DFT results

Zn3Ga2Si3N8 (Cmm2), In_{Zn} center (4-fold site), 1 in 6
functional: LDA
theoretical largest energy gap near the Fermi level: 0.526 eV
theoretical occupied-unoccupied gap: 0.000 eV

Ga2Al2As3Sb (Cmm2), S substituting for As (site 1 of 2), 1 in 12
functional: HSE06
theoretical largest energy gap near the Fermi level: 0.857 eV
theoretical occupied-unoccupied gap: 0.000 eV

AuSiAs (P1), P_{Si} center (site 2 of 2), 1 in 12
functional: mBEEF
theoretical largest energy gap near the Fermi level: 0.521 eV
theoretical occupied-unoccupied gap: 0.000 eV

K2YSbS4 (P2/m), neutral S vacancy (next to 2 Sb and 1 Y), 32-atom cell
functional: WC
theoretical largest energy gap near the Fermi level: 1.153 eV
theoretical occupied-unoccupied gap: 1.153 eV

HgB24P10As10Sb5 (C2)
functional: HSE06
theoretical largest energy gap near the Fermi level: 0.435 eV
theoretical occupied-unoccupied gap: 0.000 eV

Sr2ScBiO6 (P21/c), Ba_{Sr} center, 1 in 8
functional: r2SCAN
theoretical largest energy gap near the Fermi level: 2.586 eV
theoretical occupied-unoccupied gap: 2.586 eV

CaBi2O6 (P-31m), neutral He_{i} center, 27-atom cell
functional: GW (G₀W₀@r2SCAN)
theoretical largest energy gap near the Fermi level: 2.758 eV
theoretical occupied-unoccupied gap: 2.758 eV

Ga5AlAsSb5 (Pm), B substituting for Ga (site 5 of 5), 1 in 20
functional: HSE06
theoretical largest energy gap near the Fermi level: 0.410 eV
theoretical occupied-unoccupied gap: 0.410 eV